Q: What does HSE06 hybrid DFT give for Al$_{6}$As$_{4}$O$_{15}$ (space group P$\bar{1}$)?
A: The calculated least direct gap is 5.52 eV.

Task: estimate the r²SCAN+rVV10 result for Bi$_{3}$La$_{2}$Te (space group P4mm).
Answer: formation energy -1.07 eV per atom

Q: What does phonons at Γ and the response to a field (r²SCAN+rVV10) give for Nb$_{3}$Sb$_{2}$Te$_{5}$ (space group I$\bar{4}$3m) (temperature: 600, bands: hse06, carriers: holes, doping: 19)?
A: The static permittivity, as AMSET was given it is 24.1 and the polar phonon's effective energy is 22 meV.

Q: What does r²SCAN+U give for VNi$_{4}$O$_{5}$ (space group I4/m)?
A: The largest atomic moment is 2.22 μB, the magnetisation is 0.00 T and the lead of parallel spins over the best other order is -62 meV per magnetic atom.

Q: What does HSE06 hybrid DFT give for Ge$_{7}$Se (space group Cmcm)?
A: The formation energy is -0.03 eV per atom.

Task: estimate the r2SCAN meta-GGA result for Mg$_{5}$SrP$_{4}$ (space group P$\bar{3}$m1).
Answer: magnetic moment 0.00 μB per atom

Q: What does isotropic Eliashberg theory in r²SCAN give for Nb$_{2}$TaHfC$_{3}$N (space group P4/mmm)?
A: The superconducting temperature by isotropic Eliashberg theory is 18.4 K.

Task: estimate the r2SCAN meta-GGA result for a (10$\bar{1}$3)-oriented surface of ordered Ga$_{0.5}$Al$_{0.5}$N (space group P3m1).
Answer: surface energy 2.73 J/m²

Q: What does r²SCAN+U give for Mn$_{8}$Ba$_{16}$O$_{25}$ (space group P2)?
A: The bulk modulus is 77 GPa.

Task: estimate the r2SCAN meta-GGA result for Ni$_{3}$MnZr$_{2}$Sb$_{3}$ (space group Imm2).
Answer: largest atomic moment 4.16 μB, magnetisation 0.00 T, size of the spin polarisation at Fermi level 0.00 % and lead of parallel spins over the best other order -7 meV per magnetic atom

Task: estimate the r2SCAN meta-GGA result for TaW2GeSi5 (space group I4mm).
Answer: formation energy -0.27 eV per atom

Q: What does r2SCAN meta-GGA give for MgZn4O5 (space group I4/m)?
A: The density-of-states mass of the electrons is 0.25 mₑ, the density-of-states mass of the holes is 6.64 mₑ, the electron mass in the lightest direction is 0.25 mₑ, the electron mass in the heaviest direction is 0.26 mₑ, the distance from the electrons' edge to the other spin's is 0.00 eV and the holes' least distance to the next band, among the states near their edge is 0.00 eV.

Task: estimate the AMSET without the carriers' screening of phonons (r²SCAN's bands fitted to HSE06's, with spin-orbit coupling) result for CdSb-type zinc monoarsenide (temperature: 900, bands: hse06, carriers: holes, doping: 19).
Answer: mobility of holes at 900 K by AMSET 67 cm²/(V s), mobility of holes at 900 K by AMSET along the second-best axis 69 cm²/(V s), share of polar phonons in the pure crystal's scattering of holes at 900 K 97 %, rate at which polar phonons scatter holes in the pure crystal at 900 K 67.1 per ps, mobility with 10¹⁹ holes per cm³ at 900 K by AMSET 61 cm²/(V s) and conductivity with 10¹⁹ holes per cm³ at 900 K by AMSET 98 S/cm

Task: estimate the r²SCAN+rVV10 result for CuPtMg$_{2}$ (space group Fm$\bar{3}$m).
Answer: volume 15.2 Å³ per atom

Task: estimate the HSE06 hybrid DFT result for AlMg$_{2}$BiTe$_{2}$ (space group P3m1).
Answer: calculated band gap 1.19 eV

Task: estimate the a symmetry test for piezoelectricity result for Ga2MoO6 (space group P42/mnm).
Answer: largest harvesting figure e31,f²/ε 0.0 GPa, hydrostatic piezoelectric coefficient 0.0 pC/N, largest piezoelectric shear coefficient 0.0 pC/N and largest coupling of a shear thickness vibration 0.0 %

Task: estimate the r2SCAN meta-GGA result for a (100)-oriented surface of ordered Cd$_{0.5}$Zn$_{0.5}$O (space group Pmc2$_{1}$).
Answer: surface energy 0.94 J/m²

Task: estimate the HSE06 hybrid DFT result for CdHgAsBr (space group Pmc2$_{1}$).
Answer: calculated least direct gap 2.17 eV

Q: What does HSE06 hybrid DFT give for ThTeSe$_{2}$ (space group Pm)?
A: The complexity factor of the holes in HSE06 is 1.6, the hole mass in HSE06, in the lightest direction is 1.06 mₑ, the hole mass in HSE06, in the heaviest direction is 5.34 mₑ, the least vertical distance from the holes' band to the next, near its edge, in HSE06 is 0.07 eV, the assured complexity factor of the holes in HSE06 is 1.5 and the assured density-of-states mass of the holes in HSE06 is 1.84 mₑ.

Task: estimate the r2SCAN meta-GGA result for Ta3Mo3N4 (space group Amm2).
Answer: shear modulus 185 GPa and Young's modulus 467 GPa

Task: estimate the HSE06 hybrid DFT result for Li2Ti4O9 (space group P-3c1).
Answer: calculated band gap 4.21 eV

Q: What does r²SCAN+rVV10 give for WTeSe (space group P$\bar{3}$m1)?
A: The density is 9.36 g/cm³ and the cohesive energy is 4.85 eV/atom.

Q: What does r2SCAN meta-GGA give for La2FeRhO6 (space group P21/c)?
A: The volume is 12.3 Å³ per atom.

Q: What does r²SCAN+rVV10 give for TcMo$_{2}$ (space group P$\bar{3}$m1)?
A: The magnetic moment is 0.00 μB per atom.